First-principles data

Within transition-state theory on optB88-vdW//r²SCAN+rVV10, the reaction O-H* + SiPh(OMe)3 → O-SiPh(OMe)2* + MeOH (SiPh(OMe)3 = trimethoxy(phenyl)silane) on OH-terminated amorphous HfO2 (6.7 OH nm⁻²) (lateral cell area 1.19 nm², under 10 Pa of gas) (remark: r2SCAN+rVV10 missed its lab check on sticking probabilities; includes a surface proton's move; one patch of a glass that a learned potential made; the saddle covers only part of the step) is found to have a log10 of the net rate per site in s⁻¹, ignoring competing reactions (150 °C) of 4.2, a log10 of the net rate per site in s⁻¹, ignoring competing reactions (250 °C) of 4.1, a log10 of the net rate per site in s⁻¹, ignoring competing reactions (350 °C) of 3.1 and a log10 of the net rate per site in s⁻¹, ignoring competing reactions (450 °C) of 2.1.

Within transition-state theory on rev-vdW-DF2//r²SCAN+rVV10, the reaction Mo(CO)6 → Mo(CO)5* + CO at a full inhibitor layer of butanoic acid (bound by nPrCOOH + NH2* → C4H7O2* + NH3; 4.3 per nm²), less one molecule per cell, on a-Si3N4 slab terminated by NH2 (4.3 nm⁻²) and NH (4.3 nm⁻²) (lateral cell area 1.16 nm², under 10 Pa of gas) (remark: not checked against measurements; an unconfirmed saddle; its edge-sharing tetrahedra may be unusually reactive; one patch of a glass that a learned potential made; the separated products may be too high; the slab has a lower form; with estimated vibrations) is found to have a log10 of the net rate per site in s⁻¹, ignoring competing reactions (150 °C) of -16.6, a log10 of the net rate per site in s⁻¹, ignoring competing reactions (250 °C) of -13.5 and a log10 of the net rate per site in s⁻¹, ignoring competing reactions (350 °C) of -11.3.

Within transition-state theory on r²SCAN+rVV10, the reaction RuO4 → RuO3* + O* at a full inhibitor layer of butanethiol (bound by BuSH → C4H9S* + ½ H2; 5.6 per nm²) on bare TiN(100) surface (lateral cell area 1.78 nm², under 10 Pa of gas) (remark: not checked against measurements; a surface atom is drawn up, over an unknown barrier; from a constrained structure, not a true saddle; other bonds change too; the inhibitors move aside, over an unknown barrier; the reference layer relaxed to a lower form; the top may be a constrained point on the way into the layer; with estimated vibrations) is found to have a log10 of the net rate per site in s⁻¹, ignoring competing reactions (150 °C) of -9.5, a log10 of the net rate per site in s⁻¹, ignoring competing reactions (250 °C) of -7.5 and a log10 of the net rate per site in s⁻¹, ignoring competing reactions (350 °C) of -6.2.

Within transition-state theory on r²SCAN+rVV10, the reaction C2H5O* + H2 → EtOH + H* at a full inhibitor layer of ethanol (bound by EtOH + OH* → C2H5O* + H2O; 5.4 per nm²) on OH-terminated amorphous Al2O3 (7.2 OH nm⁻²) (lateral cell area 1.11 nm², under 10 Pa of gas) (remark: this method missed its lab check on layers' densities and losses; one patch of a glass that a learned potential made; the loss may only thin the layer; the reference surface relaxed to a lower form; the slab has a lower form) is found to have a log10 of the net rate per site in s⁻¹, ignoring competing reactions (150 °C) of -17.8, a log10 of the net rate per site in s⁻¹, ignoring competing reactions (250 °C) of -13.0, a log10 of the net rate per site in s⁻¹, ignoring competing reactions (350 °C) of -9.8 and a log10 of the net rate per site in s⁻¹, ignoring competing reactions (450 °C) of -7.9.